Computed values

* In (Im-3m): r2SCAN meta-GGA (remark: doubtful: it includes the strain energy of another functional's geometry) energy per atom referenced to the R-3m structure 17.70 meV/atom
* MgCl2 (Pmma): PET-OMat-S+D3(BJ) (machine-learned potential) energy per atom referenced to the R-3m structure 142.8 meV/atom
* AuAg3 (P63/mmc): r2SCAN meta-GGA (remark: doubtful: it includes the strain energy of another functional's geometry) energy per atom referenced to the R-3m structure -20.35 meV/atom
* h-BN-type MgO: GGA-PBE energy per atom referenced to the R-3m structure -23.03 meV/atom
* BiNaS2 (I4_1/amd): PBE+D3(BJ) energy per atom referenced to the R-3m structure 21.77 meV/atom
* GeSb2Te4 (R3m): GGA-PBE (remark: doubtful: it includes the strain energy of another functional's geometry) energy per atom referenced to the R-3m structure -111.3 meV/atom
* 4H-Ag (P63/mmc): LDA (VWN) (remark: doubtful: it includes the strain energy of another functional's geometry) energy per atom referenced to the R-3m structure 0.60 meV/atom
* zinc-blende GaP: GFN1-xTB (tight binding) energy per atom referenced to the R-3m structure -150.8 meV/atom
* PtTe (P6_3/mmc): PET-OMAD-S (machine-learned potential) (remark: doubtful: it includes the strain energy of another functional's geometry) energy per atom referenced to the R-3m structure 123.3 meV/atom
* MgBaC2O6 (R-3c): DFT-LDA energy per atom referenced to the R-3m structure -1.37 meV/atom
* Sb (Im-3m): SevenNet-l3i5 (machine-learned potential) energy per atom referenced to the R-3m structure 263.4 meV/atom
* ordered Hf0.5Zr0.5Se2 (P2_1/c): r2SCAN meta-GGA (remark: doubtful: it includes the strain energy of another functional's geometry) energy per atom referenced to the R-3m structure -261.9 meV/atom
* TiS (P6_3/mmc): GGA-PBEsol (remark: doubtful: it includes the strain energy of another functional's geometry) energy per atom referenced to the R-3m structure -100.2 meV/atom
* TiZrO4 (I41/a): MACE-MPA-0 (machine-learned potential) energy per atom referenced to the R-3m structure -168.4 meV/atom
* 4H-CdI2: GGA-PBEsol (remark: doubtful: it includes the strain energy of another functional's geometry) energy per atom referenced to the R-3m structure -0.01 meV/atom
* ordered Mg0.75Zn0.25O (Cmmm): LDA (VWN) (remark: doubtful: it includes the strain energy of another functional's geometry) energy per atom referenced to the R-3m structure -2.98 meV/atom